When the reaction Al(CH3CH(CH2)CH3)2* + CuCl* → Al(CH3CH(CH2)CH3)2Cl* + Cu* on Al-terminated θ-CuAl2(001) is calculated with harmonic transition-state theory on r²SCAN+rVV10//rev-vdW-DF2 (remark: the same calculation in rev-vdW-DF2 missed its lab check on barriers; the saddle has no imaginary mode on a rigid slab; the surface itself rearranges), the log10(k_f/s⁻¹) at 200 °C, per site at unit coverages is 8.0, the log10(k_f/s⁻¹) at 300 °C, per site at unit coverages is 8.6 and the log10(k_f/s⁻¹) at 400 °C, per site at unit coverages is 9.1.

We ran harmonic transition-state theory on RPBE//rev-vdW-DF2 on the reaction MoO2Br2* + Si* → MoO2Br* + SiBr* on Si-terminated tetragonal MoSi2(112) precovered with 12.1 O per nm² (cell cross-section 1.24 nm^2) (remark: the surface itself rearranges; the layer rearranges into a higher form than its reference, and a lower one may exist; it may split as it lands; the layer has a lower arrangement that the search missed; the barrier may be too high, as the path starts above the reactants' lowest state; the saddle has no imaginary mode on a rigid slab; may include a further rebuilding of the surface) and found that its log10(k_f/s⁻¹) at 200 °C, per site at unit coverages is -32.7, its log10(k_f/s⁻¹) at 300 °C, per site at unit coverages is -25.1 and its log10(k_f/s⁻¹) at 400 °C, per site at unit coverages is -19.9.

We ran harmonic transition-state theory on optB88-vdW//rev-vdW-DF2 on the reaction Ni(CH3N(CH3)CH2CHN(CH3)CH3)Cl2* → NiCl2* + CH3N(CH3)CH2CHN(CH3)CH3* on Al/Ni-terminated NiAl(110) (remark: the same calculation in rev-vdW-DF2 missed its lab check on barriers; the barrier may be far too high, as the path may not begin at the reactant's lowest pose) and found that its decadic logarithm of the forward rate coefficient in s⁻¹ at 200 °C is 1.8, its decadic logarithm of the forward rate coefficient in s⁻¹ at 300 °C is 4.0, its decadic logarithm of the forward rate coefficient in s⁻¹ at 400 °C is 5.5 and its log10 of the reverse reaction rate per site in s⁻¹ at unit coverages and 300 °C is 3.5.

We ran harmonic transition-state theory on RPBE//rev-vdW-DF2 on the reaction BH2N(C(CH3)(NCH3))(CH3)* → Me-amd* + BH2* on Rh(111) (Me-amd: N,N'-dimethylacetamidinate) and found that its decadic logarithm of the forward rate coefficient in s⁻¹ at 200 °C is 5.4, its decadic logarithm of the forward rate coefficient in s⁻¹ at 300 °C is 6.8, its decadic logarithm of the forward rate coefficient in s⁻¹ at 400 °C is 7.9, its log10 of the reverse reaction rate per site in s⁻¹ at unit coverages and 300 °C is 7.2 and its log10 of the reaction probability per gas-surface collision at 300 °C is -4.4.

We ran harmonic transition-state theory on r²SCAN+rVV10//rev-vdW-DF2 on *SiHI → *SiI + *H over Cu(111) (remark: the same calculation in rev-vdW-DF2 missed its lab check on barriers) and found that its decadic logarithm of the forward rate coefficient in s⁻¹ at 200 °C is 8.9, its decadic logarithm of the forward rate coefficient in s⁻¹ at 300 °C is 9.6, its decadic logarithm of the forward rate coefficient in s⁻¹ at 400 °C is 10.0 and its log10 of the reverse reaction rate per site in s⁻¹ at unit coverages and 300 °C is 10.1.

When the reaction IrH(CO)* → IrH* + CO* on Ir(111) is calculated with harmonic transition-state theory on optB88-vdW//rev-vdW-DF2 (remark: the same calculation in rev-vdW-DF2 missed its lab check on barriers), the decadic logarithm of the forward rate coefficient in s⁻¹ at 200 °C is 8.3, the decadic logarithm of the forward rate coefficient in s⁻¹ at 300 °C is 9.0, the decadic logarithm of the forward rate coefficient in s⁻¹ at 400 °C is 9.6 and the log10 of the reverse reaction rate per site in s⁻¹ at unit coverages and 300 °C is 10.5.

When the decomposition of adsorbed SiHN(C(CH3)(NCH(CH3)2))(CH(CH3)2) to adsorbed SiN(C(CH3)(NCH(CH3)2))(CH(CH3)2) and an adsorbed hydrogen atom on the Ni/Si-terminated (111) surface of NiSi is calculated with harmonic transition-state theory on RPBE//rev-vdW-DF2 (remark: the surface itself rearranges), the decadic logarithm of the forward rate coefficient in s⁻¹ at 200 °C is 12.9, the decadic logarithm of the forward rate coefficient in s⁻¹ at 300 °C is 12.9, the decadic logarithm of the forward rate coefficient in s⁻¹ at 400 °C is 13.0 and the log10 of the reverse reaction rate per site in s⁻¹ at unit coverages and 300 °C is 5.0.

We ran harmonic transition-state theory on RPBE//rev-vdW-DF2 on the reaction Al(CH3CH(CH2)CH3)* → Al* + CH3CH(CH2)CH3* on Al-terminated γ-TiAl(110) and found that its decadic logarithm of the forward rate coefficient in s⁻¹ at 200 °C is -1.2, its decadic logarithm of the forward rate coefficient in s⁻¹ at 300 °C is 1.3, its decadic logarithm of the forward rate coefficient in s⁻¹ at 400 °C is 3.0 and its log10 of the reverse reaction rate per site in s⁻¹ at unit coverages and 300 °C is 10.6.

When the dissociation of adsorbed NHN into adsorbed NH and adsorbed N on the N-terminated (10-11) surface of ε-TaN is calculated with harmonic transition-state theory on rev-vdW-DF2 (remark: this method missed its lab check on barriers), the decadic logarithm of the forward rate coefficient in s⁻¹ at 200 °C is 5.3, the decadic logarithm of the forward rate coefficient in s⁻¹ at 300 °C is 6.7, the decadic logarithm of the forward rate coefficient in s⁻¹ at 400 °C is 7.7 and the log10 of the reverse reaction rate per site in s⁻¹ at unit coverages and 300 °C is -8.4.

We ran harmonic transition-state theory on RPBE//rev-vdW-DF2 on the reaction AlBrI* → AlBr* + I* on Al-terminated Al3Ti(110) and found that its decadic logarithm of the forward rate coefficient in s⁻¹ at 200 °C is 10.3, its decadic logarithm of the forward rate coefficient in s⁻¹ at 300 °C is 10.7, its decadic logarithm of the forward rate coefficient in s⁻¹ at 400 °C is 11.0 and its log10 of the reverse reaction rate per site in s⁻¹ at unit coverages and 300 °C is 12.0.

When the reaction Mo(NH2)F6* + H* → Mo(NH2)F5* + HF* on Mo/N-terminated β-Mo2N(001) is calculated with harmonic transition-state theory on r²SCAN+rVV10//rev-vdW-DF2 (remark: the same calculation in rev-vdW-DF2 missed its lab check on barriers; may include the slab's own magnetism; only an estimate, as no saddle converged), the log10(k_f/s⁻¹) at 200 °C, per site at unit coverages is -6.9, the log10(k_f/s⁻¹) at 300 °C, per site at unit coverages is -3.4, the log10(k_f/s⁻¹) at 400 °C, per site at unit coverages is -1.0 and the log10 of the reverse reaction rate per site in s⁻¹ at unit coverages and 300 °C is -0.1.

We ran harmonic transition-state theory on r²SCAN+rVV10//rev-vdW-DF2 on the conversion of cyclo[CH(SiI)CHCHCHCH](ads) to Cp(ads) and SiI(ads) on TiSi(210) terminated by silicon (cell setting b < c < a) (remark: the same calculation in rev-vdW-DF2 missed its lab check on barriers; the saddle has no imaginary mode on a rigid slab; the saddle is mainly another motion than the bond's breaking) and found that its decadic logarithm of the forward rate coefficient in s⁻¹ at 200 °C is 7.0, its decadic logarithm of the forward rate coefficient in s⁻¹ at 300 °C is 7.9, its decadic logarithm of the forward rate coefficient in s⁻¹ at 400 °C is 8.5 and its log10 of the reverse reaction rate per site in s⁻¹ at unit coverages and 300 °C is 7.1.

We ran harmonic transition-state theory on r²SCAN+rVV10//rev-vdW-DF2 on F atom transfer from adsorbed SiCl3F to the Si-terminated C54-TiSi2(111) surface, leaving SiCl3* (remark: the same calculation in rev-vdW-DF2 missed its lab check on barriers; DFT didn't follow the whole path) and found that its decadic logarithm of the forward rate coefficient in s⁻¹ at 200 °C is 3.3, its decadic logarithm of the forward rate coefficient in s⁻¹ at 300 °C is 4.9, its decadic logarithm of the forward rate coefficient in s⁻¹ at 400 °C is 5.9, its log10 of the reverse reaction rate per site in s⁻¹ at unit coverages and 300 °C is 2.9 and its log10 of the reaction probability per gas-surface collision at 300 °C is -8.3.

When the reaction RhF* → Rh* + F* on Al/Rh-terminated RhAl(110) is calculated with harmonic transition-state theory on rev-vdW-DF2 (remark: this method missed its lab check on barriers), the decadic logarithm of the forward rate coefficient in s⁻¹ at 200 °C is 8.3, the decadic logarithm of the forward rate coefficient in s⁻¹ at 300 °C is 9.0, the decadic logarithm of the forward rate coefficient in s⁻¹ at 400 °C is 9.6 and the log10 of the reverse reaction rate per site in s⁻¹ at unit coverages and 300 °C is 4.0.

When cyclo[CCHCHCHCH]* + O* → cyclo[CCCHCHCH]* + OH* on Mo(111) is calculated with harmonic transition-state theory on rev-vdW-DF2 (remark: this method missed its lab check on barriers), the log10(k_f/s⁻¹) at 200 °C, per site at unit coverages is 3.2, the log10(k_f/s⁻¹) at 300 °C, per site at unit coverages is 4.9, the log10(k_f/s⁻¹) at 400 °C, per site at unit coverages is 6.2 and the log10 of the reverse reaction rate per site in s⁻¹ at unit coverages and 300 °C is 3.3.

When the reaction Al(C2H5)2(acac)* → Al(C2H5)(acac)* + C2H5* on Al/Sc-terminated Al3Sc(111) (acac: acetylacetonate) is calculated with harmonic transition-state theory on RPBE//rev-vdW-DF2 (remark: the reactant is unbound in this method, so this means little), the decadic logarithm of the forward rate coefficient in s⁻¹ at 200 °C is 1.2, the decadic logarithm of the forward rate coefficient in s⁻¹ at 300 °C is 3.3 and the decadic logarithm of the forward rate coefficient in s⁻¹ at 400 °C is 4.8.

When the reaction SiCl2N(CH3)2* → N(CH3)2* + SiCl2* on Si-terminated CoSi2(111) is calculated with harmonic transition-state theory on r²SCAN+rVV10//rev-vdW-DF2 (remark: the same calculation in rev-vdW-DF2 missed its lab check on barriers), the decadic logarithm of the forward rate coefficient in s⁻¹ at 200 °C is 4.8, the decadic logarithm of the forward rate coefficient in s⁻¹ at 300 °C is 6.3, the decadic logarithm of the forward rate coefficient in s⁻¹ at 400 °C is 7.4 and the log10 of the reverse reaction rate per site in s⁻¹ at unit coverages and 300 °C is 8.2.

When the reaction Ru(Me-amd)2(CO)2* + O* → Ru(CH3NC(CH3)NCH2)(Me-amd)(CO)2* + OH* on Ru(10-15) (Me-amd: N,N'-dimethylacetamidinate) is calculated with harmonic transition-state theory on r²SCAN+rVV10//rev-vdW-DF2 (remark: the same calculation in rev-vdW-DF2 missed its lab check on barriers), the log10(k_f/s⁻¹) at 200 °C, per site at unit coverages is -6.2, the log10(k_f/s⁻¹) at 300 °C, per site at unit coverages is -2.8, the log10(k_f/s⁻¹) at 400 °C, per site at unit coverages is -0.4 and the log10 of the reverse reaction rate per site in s⁻¹ at unit coverages and 300 °C is -3.6.

We ran harmonic transition-state theory on RPBE//rev-vdW-DF2 on CH3CH2CH2(ads) → CH3CH2CH(ads) + H(ads) on CoSi(100) with mixed Co/Si termination and found that its decadic logarithm of the forward rate coefficient in s⁻¹ at 200 °C is 7.8, its decadic logarithm of the forward rate coefficient in s⁻¹ at 300 °C is 8.8, its decadic logarithm of the forward rate coefficient in s⁻¹ at 400 °C is 9.4 and its log10 of the reverse reaction rate per site in s⁻¹ at unit coverages and 300 °C is 11.6.

When the reaction between RuCl4 and SiH3 adsorbates giving surface-bound RuCl3 and SiH3Cl on the (110) face of CsCl-type RuSi terminated by both ruthenium and silicon is calculated with harmonic transition-state theory on rev-vdW-DF2 (remark: this method missed its lab check on barriers; the saddle is only one stage's, and another may be higher; DFT didn't follow the whole path), the log10(k_f/s⁻¹) at 200 °C, per site at unit coverages is 6.7, the log10(k_f/s⁻¹) at 300 °C, per site at unit coverages is 7.8, the log10(k_f/s⁻¹) at 400 °C, per site at unit coverages is 8.6 and the log10 of the reverse reaction rate per site in s⁻¹ at unit coverages and 300 °C is 4.8.

We ran harmonic transition-state theory on rev-vdW-DF2 on the reaction Ru(acac)2(CO)2* → Ru(CH3C(O)CC(CH3)O)(acac)(CO)2* + H* on Al-terminated RuAl(100) precovered with 1.9 acac per nm² (1.61 nm² cell, acac: acetylacetonate) (remark: this method missed its lab check on clean surfaces' barriers; the barrier may be too high, as the path starts above the reactants' lowest state; may be too fast, as any rise to the separated fragments isn't counted) and found that its decadic logarithm of the forward rate coefficient in s⁻¹ at 200 °C is 4.3, its decadic logarithm of the forward rate coefficient in s⁻¹ at 300 °C is 5.6 and its decadic logarithm of the forward rate coefficient in s⁻¹ at 400 °C is 6.6.

We ran harmonic transition-state theory on r²SCAN+rVV10//rev-vdW-DF2 on *SiBrI3 → *SiI3 + *Br on NbSi2(10-12) (Si-terminated) (remark: the same calculation in rev-vdW-DF2 missed its lab check on barriers; the path may rise further; it probably has a faster way to split; only an estimate, as no saddle converged; further bonds break past the saddle) and found that its decadic logarithm of the forward rate coefficient in s⁻¹ at 200 °C is 10.5, its decadic logarithm of the forward rate coefficient in s⁻¹ at 300 °C is 10.8, its decadic logarithm of the forward rate coefficient in s⁻¹ at 400 °C is 11.0, its log10 of the reverse reaction rate per site in s⁻¹ at unit coverages and 300 °C is -3.0 and its log10 of the reaction probability per gas-surface collision at 300 °C is -0.2.

When the fragmentation of surface-bound SiI into adsorbed I and Si atoms on the Si-terminated (011) facet of PtSi (Miller indices for b < a < c) is calculated with harmonic transition-state theory on optB88-vdW//rev-vdW-DF2 (remark: the same calculation in rev-vdW-DF2 missed its lab check on barriers), the decadic logarithm of the forward rate coefficient in s⁻¹ at 200 °C is 11.6, the decadic logarithm of the forward rate coefficient in s⁻¹ at 300 °C is 11.8, the decadic logarithm of the forward rate coefficient in s⁻¹ at 400 °C is 11.9 and the log10 of the reverse reaction rate per site in s⁻¹ at unit coverages and 300 °C is 9.6.

We ran harmonic transition-state theory on RPBE//rev-vdW-DF2 on the reaction Ni(CH2CCH2)* → Ni* + CH2CCH2* on Si-terminated NiSi2(111) (remark: the saddle has no imaginary mode on a rigid slab) and found that its decadic logarithm of the forward rate coefficient in s⁻¹ at 200 °C is 11.4, its decadic logarithm of the forward rate coefficient in s⁻¹ at 300 °C is 11.6, its decadic logarithm of the forward rate coefficient in s⁻¹ at 400 °C is 11.8 and its log10 of the reverse reaction rate per site in s⁻¹ at unit coverages and 300 °C is 9.5.